First-principles data

Q: What does HSEsol give for CrMo8 (I4/mmm)?
A: The calculated band gap is 0.00 eV.

Q: What does SCAN+rVV10 give for the (110) surface of Mg2S2SeZn (Cmc2_1) (film 12.0 angstroms in thickness)?
A: The calculated band gap is 3.43 eV.

Task: estimate the HSE12 result for the (100) surface of As2LaNi (P4/nmm) (film 5.9 angstroms in thickness).
Answer: calculated band gap 0.00 eV

Q: What does HISS give for MoRu7 (P-6m2)?
A: The calculated band gap is 0.00 eV.

Task: estimate the rev-vdW-DF2 result for a sheet of Br6CdMn2 (C2/m) (2 monolayers).
Answer: calculated band gap 1.50 eV

Task: estimate the HISS result for the (100) surface of FPRuSr (P4/nmm) (film 8.0 angstroms in thickness).
Answer: calculated band gap 0.00 eV

Task: estimate the HSEsol result for trinickel aluminide (Pmmn).
Answer: calculated band gap 0.00 eV
Experimentally, Ni3Al (phase not stated) has a band gap of 0 eV (metallic, no gap).

Task: estimate the SOGGA result for a (010) film of ScZn2Zr (parent-cubic {110} orientation, with a thickness of about 14 Å).
Answer: calculated band gap 0.00 eV

Q: What does r2SCAN+rVV10 give for the (100) surface of Co6Pd (I4/mmm) (film 3.8 angstroms in thickness)?
A: The calculated band gap is 0.00 eV.

Q: What does r²SCAN give for AgAlGa2La (I-4m2)?
A: The calculated band gap is 0.00 eV.

Q: What does HSEsol give for a sheet of S3Se2TeZr3 (Cm) (2 monolayers)?
A: The calculated band gap is 0.52 eV.

Q: What does HSEsol give for NbW4Mo5 (P4/mmm)?
A: The calculated band gap is 0.00 eV.

Task: estimate the GGA-PBEsol result for the (100) surface of B2CrW (I4_1md) (film 6.0 angstroms in thickness).
Answer: calculated band gap 0.00 eV

Q: What does GGA-PBEsol give for a (101) film of TaAl6 (about 8 Å thick ({771} on the underlying cubic axes))?
A: The calculated band gap is 0.00 eV.

Q: What does HSE give for the (101) surface of BaSe2Zn (P4_2/m) (film 8.5 angstroms in thickness)?
A: The calculated band gap is 3.09 eV.

Q: What does vdW-DF-cx give for a sheet of Br6NaTa (C2/m) (thickness 1 layer)?
A: The calculated band gap is 1.89 eV.

Q: What does HSE give for the (11-20) surface of Cu2Ga2MgSc (P-3m1) (film 4.2 angstroms in thickness)?
A: The calculated band gap is 0.00 eV.

Q: What does HSE give for the (311) surface of gold (Im-3m) (film 9.3 angstroms in thickness)?
A: The calculated band gap is 0.00 eV.
Measurements on bulk Au (phase not stated) find a band gap of 0 eV (a metal, no gap).

Task: estimate the HSE12 result for a (101) film of In2Pt (approx. thickness 11 Å, Ga instead of the outermost In).
Answer: calculated band gap 0.00 eV

Task: estimate the DSH result for NaCuP6O16 (C2/m).
Answer: calculated band gap 6.97 eV

Task: estimate the HSE result for the (100) surface of YCuO3 (Pnma) (9.3 Å film).
Answer: calculated band gap 1.71 eV

Task: estimate the HISS result for the (001) surface of CrLaS3 (Pnma) (film 6.5 angstroms in thickness).
Answer: calculated band gap 2.20 eV

Task: estimate the HISS+SOC result for the (010) surface of Cu2MgSe4Sn (Pmn2_1) (film 14.0 angstroms in thickness) (remark: doubtful: the k-points may have missed a band edge, or a crossing of bands).
Answer: calculated band gap 0.17 eV

Task: estimate the HSE12s result for the (110) surface of C2N3Nb2Ti3 (I4/mmm) (film 8.6 angstroms in thickness).
Answer: calculated band gap 0.00 eV

Task: estimate the HSE result for Au3Bi2Cd5Pd8 (Cm).
Answer: calculated band gap 0.00 eV

Task: estimate the HSE result for the (001) surface of potassium hexafluoroarsenate(V) (C2/m) (film 8.4 angstroms in thickness).
Answer: calculated band gap 8.54 eV

Task: estimate the HSE result for Cu3Mg2Si4Sr2Zn (Cm).
Answer: calculated band gap 0.00 eV

Q: What does HSE give for a (10-10) film of GaLaRh (thickness: approx. 12 Å, indexing: ordered cell)?
A: The calculated band gap is 0.00 eV.

Task: estimate the r²SCAN result for the (100) surface of Ca2Cu9Sc (C2/m) (film 12.2 angstroms in thickness).
Answer: calculated band gap 0.00 eV

Task: estimate the WC result for the (110) surface of Mg2Rh (I4/mmm) (film 8.9 angstroms in thickness).
Answer: calculated band gap 0.00 eV

Q: What does mTASK give for the (010) surface of Ga2InP2Sb (Imm2) (film 6.2 angstroms in thickness)?
A: The calculated band gap is 0.00 eV.

Task: estimate the HISS result for the (10-11) surface of Au4Ga2In (R-3m) (film 3.6 angstroms in thickness).
Answer: calculated band gap 0.00 eV